Calculated properties

SrAgSn (P-6m2) was studied in DFT-r2SCAN, where its shortest Ag–Sn distance equals 2.84 angstrom and its shortest Sr–Ag distance equals 3.46 angstrom.

Rb₂SnF₈ (C2/m) was studied in r2SCAN with spin–orbit coupling, where its spin-orbit-induced spin splitting in the valence band equals 0.00 meV, its k-linear spin-splitting coefficient of the valence band equals 0.00 eV Å, its conduction band spin-splitting energy equals 0.00 meV and its CB spin-splitting coefficient α equals 0.00 eV Å.

NaYPuCl6 (P-31c) was studied in r2SCAN+U, where its net magnetization equals 0.67 μB/atom.

ZrNiPdAl₅ (I4mm) was studied in DFT-r2SCAN, where its real permittivity ε′ at 633 nm equals 2.6 and its imaginary part of the relative permittivity at 633 nm equals 24.

Within DFT-r2SCAN, Sr₂ZnGa₃Ge₄ (P4̄m2) is found to have an elastic modulus c11 of 89.5 GPa, an elastic modulus c12 of 64.6 GPa, an elastic modulus c13 of 31.7 GPa, an elastic modulus c33 of 114 GPa, an elastic modulus c44 of 40.4 GPa and an elastic modulus c66 of 19.1 GPa.

BaCaSi (P6̄2m) was studied in DFT-HSE06, where its calculated energy gap equals 0.00 eV.

Within r2SCAN+U, GdMnSbO₆ (P312) is found to have an antimony 5s occupation number per atom of 0.7, a barycentre of the filled part of the Sb 5s band referenced to the valence band edge Ev of -7.48 eV, an antimony 5p occupation number per atom of 1.0, a barycentre of the filled part of the Sb 5p band referenced to the valence band edge Ev of -4.32 eV, an oxygen 2p occupation number per atom of 5.0 and a barycentre of the filled part of the O 2p band referenced to the valence band edge Ev of -2.20 eV.

Within DFT-r2SCAN, La₂CuGa (Pmmn) is found to have an enthalpy of formation of -0.40 eV atom⁻¹.

Within DFT-r2SCAN, ZrNbGe (P4/nmm) is found to have a mean imaginary dielectric constant ε₂ due to interband transitions at wavelengths of 800 to 2500 nm of 33.

Rh₅Al₂Si (Pbam) was studied in DFT-r2SCAN, where its ε″ (interband, 3 eV) equals 15 and its ε″ (interband, 5 eV) equals 5.9.

HfCu₂Si₂ (I4/mmm) was studied in DFT-r2SCAN (remark: metallic, and in good metals electrons carry most of the heat), where its electronic thermal conductivity from the Wiedemann–Franz law at 300 K equals 28 W/(m K), its bulk/shear modulus ratio equals 2.25, its compressional wave velocity equals 5.46 km s⁻¹, its transverse sound velocity equals 2.88 km s⁻¹, its average sound velocity equals 3.22 km s⁻¹, its θ_Debye equals 398 K and its amorphous limit of the lattice thermal conductivity equals 1.1 W/(m K).

Within DFT-r2SCAN, Sc3Ag2Al7 (R-3m) is found to have a product of resistivity and electron mean free path along the least favourable axis of 22.6 ×10⁻¹⁶ Ω m².

Within DFT-r2SCAN, Sc₃Ag₂Zn (P3̄m1) is found to have a Sc-3d N(EF) per eV per Sc atom of 0.91, an Ag-4d N(EF) per eV per Ag atom of 0.066 and a Zn-3d N(EF) per eV per Zn atom of 0.013.

Within r2SCAN+rVV10, C₁₆H₁₉IO₃S (P1̄) is found to have a calculated direct band gap of 3.28 eV and a calculated SOC-corrected band gap of 3.26 eV.

CaLaCuTeS₂ (Cmcm) was studied in r2SCAN with spin–orbit coupling, where its spin-orbit-induced spin splitting in the valence band equals 0.00 meV, its k-linear spin-splitting coefficient of the valence band equals 0.00 eV Å, its conduction band spin-splitting energy equals 0.00 meV and its CB spin-splitting coefficient α equals 0.00 eV Å.

TlBa₂Ca₃Cu₄O₁₁ (Pmm2) was studied in DFT-r2SCAN, where its net magnetization equals 0.00 μB/atom.

Hf₃NiIr₂GaAl₂ (Amm2) was studied in DFT-r2SCAN, where its mean Bader charge on hafnium atoms equals 1.68 e, its mean Bader charge on nickel atoms equals -2.29 e, its mean Bader charge on iridium atoms equals -2.70 e, its mean Bader charge on gallium atoms equals -0.19 e and its mean Bader charge on aluminum atoms equals 1.42 e.

Within DFT-r2SCAN, potassium trifluoromethoxide (P2₁/c) is found to have an effective mass of electrons of 0.61 m_0.

ZrTi₂InC (P4/mmm) was studied in DFT-r2SCAN, where its 450 nm reflectance equals 56 %, its 550 nm reflectance equals 53 %, its 633 nm reflectance equals 48 % and its 650 nm reflectance equals 46 %.

Within DFT-r2SCAN, PrNi (Cmcm) is found to have an enthalpy of formation of -0.23 eV atom⁻¹. Measurements on PrNi (Cmcm) find a formation enthalpy of -56.2 kJ/mol, or -0.291 eV/atom (298 K, high temperature calorimetry).

Within r2SCAN+U+rVV10, Tl₃Cu₂PdBr₈ (P3̄m1) is found to have a principal EFG component Vzz at the Cu site of -5.66 ×10²¹ V/m², an EFG asymmetry parameter η at the Cu site of 0.00, an absolute value of the nuclear quadrupole coupling constant of copper of 30.1 MHz and a position of the highest-frequency peak in the copper NQR spectrum of 15.1 MHz.

Within DFT-r2SCAN, LaAgAs (P63/mmc) is found to have a mean imaginary dielectric constant ε₂ due to interband transitions at wavelengths of 800 to 2500 nm of 9.1.

Within DFT-r2SCAN, NaZnVO₄ (I4̄) is found to have an effective mass of electrons of 1.90 m_0.

Within r2SCAN+U, Cs3NpCl6 (C2/m) is found to have a depth of the other spin channel's band edge below the valence band maximum of 2.41 eV and an onset of opposite-spin states above the bottom of the conduction band of 0.44 eV.